a freestanding (010)-oriented film of θ-phase Al2O3 (C2/m, 10 cation layers thick) (11.8 x 2.9 x 5.6 Å reference cell for hkl, uncovered surfaces) was studied in r2SCAN+rVV10 (remark: not checked against measurements), where its distance between cation planes 1 and 2, counting inward from the surface (average of top and bottom faces) equals 1.654 Å.

Within r2SCAN+rVV10, a substrate-free ZrO2 film 8 cation layers thick, cut parallel to the (112) plane of the tetragonal P42/nmc crystal (indexing cell: 3.6 × 3.6 × 5.2 Å, in-plane lattice: relaxed, reference area: as cut, surfaces: bare) (remark: not checked against measurements; the film left that phase as it relaxed, and what it became depends on the search) is found to have a distance between cation planes 1 and 2, counting inward from the surface (average of top and bottom faces) of 1.792 Å.

Within r2SCAN+rVV10, an isolated MgO(100) slab of 8 cation planes built from the B1 (Fm-3m) phase (4 adsorbed HF per face in a 2×2 cell (35 Å²)) (remark: not checked against measurements) is found to have a distance between cation planes 1 and 2, counting inward from the surface (average of top and bottom faces) of 3.242 Å, a distance between cation planes 2 and 3, counting inward from the surface (average of top and bottom faces) of 2.088 Å, a distance between cation planes 3 and 4, counting inward from the surface (average of top and bottom faces) of 2.096 Å and a distance between cation planes 4 and 5, counting inward from the surface (average of top and bottom faces) of 2.096 Å.

Within r2SCAN+rVV10, a (001)-cut slab of alpha-PbO2-type TiO2 (Pbcn) with 6 cationic layers and vacuum on both sides (2×1 slab with H2O adsorbed on both sides, 5 per 50 Å² on each, indexed to a 4.5 × 5.5 × 4.9 Å cell) (remark: not checked against measurements) is found to have a distance between cation planes 1 and 2, counting inward from the surface (average of top and bottom faces) of 2.446 Å, a distance between cation planes 2 and 3, counting inward from the surface (average of top and bottom faces) of 2.450 Å and a distance between cation planes 3 and 4, counting inward from the surface (average of top and bottom faces) of 2.436 Å.

an isolated ZnO(100) slab of 8 cation planes built from the B1 (Fm-3m) phase (2 adsorbed H2O per face in a 2×2 cell (36 Å²)) was studied in r2SCAN+rVV10 (remark: not checked against measurements), where its distance between cation planes 1 and 2, counting inward from the surface (average of top and bottom faces) equals 2.127 Å, its distance between cation planes 2 and 3, counting inward from the surface (average of top and bottom faces) equals 2.135 Å, its distance between cation planes 3 and 4, counting inward from the surface (average of top and bottom faces) equals 2.127 Å and its distance between cation planes 4 and 5, counting inward from the surface (average of top and bottom faces) equals 2.127 Å.

Within r2SCAN+rVV10, a nonpolar o-phase (Pbcn) Hf0.5Zr0.5O2 (100) film with 6 layers of metal ions and vacuum on both sides (cations ordered in alternating Hf and Zr planes, 1 HF added to each face of the 30 Å² surface cell, Miller indices for a 4.9 × 5.7 × 5.2 Å cell) (remark: not checked against measurements) is found to have a distance between cation planes 1 and 2, counting inward from the surface (average of top and bottom faces) of 2.442 Å, a distance between cation planes 2 and 3, counting inward from the surface (average of top and bottom faces) of 2.492 Å and a distance between cation planes 3 and 4, counting inward from the surface (average of top and bottom faces) of 2.468 Å.

Within r2SCAN+rVV10, an antipolar Pbca HfO2 (210) slab in vacuum (8 cation layers) (hkl in the 10.0 × 5.2 × 5.0 Å cell setting, 3 H2O/73 Å² adsorbed on each face) (remark: not checked against measurements) is found to have a distance between cation planes 1 and 2, counting inward from the surface (average of top and bottom faces) of 1.504 Å, a distance between cation planes 2 and 3, counting inward from the surface (average of top and bottom faces) of 2.081 Å, a distance between cation planes 3 and 4, counting inward from the surface (average of top and bottom faces) of 1.539 Å and a distance between cation planes 4 and 5, counting inward from the surface (average of top and bottom faces) of 2.067 Å.

Within r2SCAN+rVV10, a free-standing (0001) film of 6 cation layers cut from wurtzite (P63mc) GaN (2×2 cell, with 1 × (N³⁻ added on the positive face and N³⁻ taken off on the negative face) per 35 Å² cell) (remark: not checked against measurements) is found to have a distance between cation planes 1 and 2, counting from the positively polarised side of 2.609 Å, a distance between cation planes 2 and 3, counting from the positively polarised side of 2.595 Å, a distance between cation planes 3 and 4, counting from the positively polarised side of 2.591 Å, a distance between cation planes 4 and 5, counting from the positively polarised side of 2.592 Å and a distance between cation planes 5 and 6, counting from the positively polarised side of 2.590 Å.

Within r2SCAN+rVV10, a free-standing (11-20) film of hexagonal La2O3, space group P-3m1, 8 cation layers thick (hkl in the 3.9 × 3.9 × 6.1 Å cell setting, 4 H2O/41 Å² adsorbed on each face) (remark: not checked against measurements; some molecules are loosely bound and turn easily; sensitive to the arrangement of H) is found to have a cation interlayer distance d_1,2, counted from the higher-vacuum-level face of 2.028 Å, a cation interlayer distance d_2,3, counted from the higher-vacuum-level face of 1.952 Å, a cation interlayer distance d_3,4, counted from the higher-vacuum-level face of 1.976 Å, a cation interlayer distance d_4,5, counted from the higher-vacuum-level face of 1.953 Å, a cation interlayer distance d_5,6, counted from the higher-vacuum-level face of 1.978 Å and a cation interlayer distance d_6,7, counted from the higher-vacuum-level face of 1.953 Å.